Calculated properties

[PET-OMat-S (machine-learned potential)] monoclinic Fe₂Pd₃Ni₃ (Pm): lowest optical phonon at the zone centre (negative if imaginary) = 52.96 cm⁻¹
[PET-OMat-S (machine-learned potential)] Y2Cu2Se (P-6m2) (remark: without LO-TO splitting): highest zone-center phonon = 256 cm⁻¹